DFT results

monoclinic La₂Si₃O₉ [C2/c, monoclinic]; HSE06 hybrid DFT; volume: 15.7 Å³ per atom
Bi2S2ICl [Pmm2]; r²SCAN+D4; volume: 31.9 Å³ per atom
orthorhombic La₃Ni₂Cu₃ [Cmcm, orthorhombic]; r²SCAN+rVV10; volume: 20.8 Å³ per atom
trigonal ScTi₂N₃ [P-3m1, trigonal]; DFT (PBEsol); volume: 9.8 Å³ per atom
orthorhombic GeVO(PO₄) [Pna2₁, orthorhombic]; HSE06 hybrid DFT; volume: 12.5 Å³ per atom
KAgSn3 [I4mm]; r²SCAN+rVV10; volume: 28.1 Å³ per atom
orthorhombic Sm₂Se₂S [Pnma, orthorhombic]; r²SCAN+rVV10; volume: 24.8 Å³ per atom
MgCo7Si16 [Fm-3m]; r2SCAN meta-GGA; volume: 13.1 Å³ per atom